Compound, Space group, System, Theory, Result
WS2, P63/mmc, +4.5% uniaxial strain along [1-100], PBE+D3(BJ), energy difference ΔE with respect to the unstrained lattice 23.88 meV per atom; applied uniaxial stress (σ > 0 for tension) 9.534 GPa
MgCdW2O6, "Pmn21, #31", -1.2% equibiaxial strain in (010), DFT (PBEsol), energy difference ΔE with respect to the unstrained lattice 2.877 meV per atom; mean biaxial stress (tension positive) -3.340 GPa